| compound | case | functional | remark | initial-state ΔBE(O 1s) vs. the O mean in the defect-free film [eV] | initial-state chemical shift of the O 1s XPS binding energy from the same atom's defect-free value [eV] |
|---|---|---|---|---|---|
| In-Ga-Zn oxide (amorphous, 3:2:1 metal atomic ratio) | O atom (bonded to 3 In; 3.52 Å from the defect) at interstitial H (charge -1; as H on metal; nearest metals In at 1.8 Å, Zn at 2.1 Å, Ga at 2.7 Å, Zn at 3.1 Å and Ga at 3.5 Å) | DFT-r2SCAN | not checked against measurements; a learned potential made the glass; usually not the lowest form at this charge; without the cell's charged background, about 0.2 eV higher per unit of positive charge; with the core hole its sign may differ | -0.53 | -0.17 |